We ran r2SCAN+D3(BJ)-ATM on MgY2Zn2Cd2 (C2/m) and found that its formation energy per atom is -0.3 eV/atom. When Cd on the Ga site in tetragonal CaRh2GaGe (I4mm) (1/5 substitution) is calculated with r2SCAN+SOC (remark: doubtful: it includes the strain energy of another functional's geometry), the substitution energy E_sub is 1.6 eV. When hexagonal Ba4IrCuZn2 (P-6m2) is calculated with DFT-PBEsol, the softest optical mode frequency at q = 0 (negative if unstable) is 10.52 cm^-1. When a neutral vacant Se site in cubic ordered Mg0.75Cd0.25Se (P-43m) (32-atom cell, chemical potentials of the pure elements) is calculated with DFT-r2SCAN, the E_form is 3.9 eV. We ran DFT-r2SCAN on a neutral Co-on-Al antisite in rhombohedral Sc2Co3Al (R-3m) (24-site supercell) and found that its spin polarization near the Fermi level is -29.44 %, its total spin moment per cell is 10.42 μB and its maximum local spin moment is 1.647 μB. We ran DFT-r2SCAN on triclinic Cd5Zn2STe6 (P1) and found that its unit-cell edge length a is 4.475 Å, its unit-cell edge length b is 7.727 Å and its cell parameter along the c axis is 13.45 Å. When Y on the Ho site in tetragonal Rb2NaHoF6 (I4/m) (1/4 substitution) is calculated with DFT-PBEsol, the unit-cell edge length a is 6.213 Å, the cell parameter along the c axis is 8.921 Å, the average distance from the dopant site to its 6 nearest neighbors is 2.158 Å and the volumetric strain based on volume per atom is -0.013 %. We ran DFT-PBEsol on trigonal RbKAg2Te2 (P-3m1) and found that its Debye temperature from elastic constants is 182.6 K. We ran DFT-r2SCAN on Al on the In site in wolframite InTaO4 (P2/c) (1/8 substitution) (remark: doubtful: the cell isn't fully relaxed) and found that its substitution energy E_sub is -2.8 eV. We ran SCAN on a neutral Nb vacancy in 2H-NbSe2 (P63/mmc) (24-atom cell) and found that its electronic density of states near the Fermi level (within about 0.4 eV) is 0.573 states/eV per atom. We ran DFT-PBEsol on Zn on the Al site (12-fold site) in cubic Ti6Ni7Al16 (Fm-3m) (1/16 substitution) and found that its substitution energy E_sub is 0.5 eV. When orthorhombic Cd2HgTe3(010) (Cmc21) (11.9 Å thin film) is calculated with r2SCAN+rVV10, the electron affinity χ is 4.1 eV.